DFT results

rutile GeO2 [P42/mnm, tetragonal], substitutional copper impurity at the germanium site, charge 0, spin 3/2, about Cs symmetry, nucleus: O with 3 Ge at 1.87 to 1.93 Å, 4.44 Å from the atom with the most spin, mean of 2 alike by r2SCAN on HSE06 geometries => eQV_zz/h at the ¹⁷O nucleus 7.26 MHz, spin density integrated over the atom's Voronoi cell 0.036 electrons
formation of 2 OH* from H2O* and O* on the Al-terminated (100) facet of NiAl by RPBE//rev-vdW-DF2 (remark: no saddle, as the path falls straight to the products) => energy barrier of the proposed pathway from the isolated adsorbed reactants 0.05 eV
bare GaN(10-10), C atom (bonded to 2 H, C and Al; one of 2 alike) of intact adsorbed AlEt3, coverage 1.01 per nm² by r2SCAN on r2SCAN+rVV10 geometries (remark: at best metastable, as a reacted form is lower) => net Bader charge of the carbon atom in the ground state -0.61 e, Bader charge on C in the core-hole state, including the charge of the hole -1.30 e, adsorbate Bader electron gain in the core-hole state (overstates charge transfer) 0.16
*SiCl2CH2CHCH2 → *SiClCH2CHCH2 + *Cl on the Co/Si-terminated CoSi2(110) facet by rev-vdW-DF2 => breaking Si-Cl bond distance at the TS 3.04 Å, TS imaginary mode frequency with a frozen slab (absolute value) 32 cm⁻¹, net Bader charge of the adsorbate at the transition state -1.47 e, ZPE correction to the forward barrier -0.02 eV